Simulation summary

| formula | space group | case | functional | remark | result |
|---|---|---|---|---|---|
| trigonal InBN2 | P3m1 | - | r²SCAN+rVV10 | - | density of states N(E) averaged over approximately EF ± 0.4 eV 0.404 states/eV per atom |
| rhombohedral FeRu | R-3m | - | r2SCAN meta-GGA | not the ground state | density of states N(E) averaged over approximately EF ± 0.4 eV 1.066 states/eV per atom; spin polarisation near the Fermi level -4.71 %; largest on-site spin moment 2.644 Bohr magnetons |
| monoclinic NbW2Mo | P2/m | - | DFT (PBEsol) | - | density of states N(E) averaged over approximately EF ± 0.4 eV 0.444 states/eV per atom |
| EuBi3 | P4/mmm | -1.5% biaxial strain in the (001) plane | WC | - | density of states N(E) averaged over approximately EF ± 0.4 eV 1.120 states/eV per atom; largest on-site spin moment 6.744 Bohr magnetons |